DFT results

We ran PET-OMat-S (machine-learned potential) on MgCu2SnSe4 (Pmn21) and found that its formation enthalpy is -0.51 eV per atom.
When orthorhombic NbMg₂As₃ (Cmc2₁, No. 36) is calculated with GGA-PBEsol, the formation enthalpy is -0.30 eV per atom.
We ran PET-OMat-S (machine-learned potential) on trigonal Cu₃Ni₆RuCo₅ (P31m, No. 157) and found that its formation enthalpy is 0.04 eV per atom.
We ran LDA on Sc5AsTe5 (C2/m) (remark: doubtful: it includes the strain energy of another functional's geometry) and found that its formation enthalpy is -1.34 eV per atom.
We ran PET-MAD-S 1.6 (machine-learned potential) on Hf2Zr2N3 (C2/m) and found that its formation enthalpy is -1.74 eV per atom.
We ran r2SCAN+D3(BJ) on rhombohedral Sc₃S₂ (R3̄c, No. 167) and found that its formation enthalpy is -1.71 eV per atom.
When monoclinic Cu₆PtNiCo₂ (Pm, No. 6) is calculated with HSE (remark: doubtful: the cell isn't fully relaxed), the formation enthalpy is -0.06 eV per atom.
We ran r²SCAN on NaCrSe2 (R3m) and found that its formation enthalpy is -1.09 eV per atom.
When Sc3AsTe2 (C2/c) is calculated with GGA-PBEsol, the formation enthalpy is -1.29 eV per atom.
We ran LDA on BaCaZn (P4/mmm) and found that its formation enthalpy is -0.06 eV per atom.
We ran r²SCAN on monoclinic V₂NiMnO₇ (C2, No. 5) (remark: not the ground state) and found that its formation enthalpy is -2.23 eV per atom.
When trigonal ZrHf₂SiC₄ (P3m1, No. 156) is calculated with HSE, the formation enthalpy is -0.24 eV per atom.
When rhombohedral Ga₃Co₄Mg (R3̄m, No. 166) is calculated with LDA (remark: doubtful: it includes the strain energy of another functional's geometry), the formation enthalpy is -0.21 eV per atom.
We ran r²SCAN on orthorhombic Ag₂V₂Hf (Cmcm, No. 63) and found that its formation enthalpy is 0.11 eV per atom.
When Ni4SnGeS8 (F-43m) is calculated with r²SCAN, the formation enthalpy is -0.34 eV per atom.
We ran r²SCAN on triclinic K₄H₄SeS₃ (P1, No. 1) and found that its formation enthalpy is -0.84 eV per atom.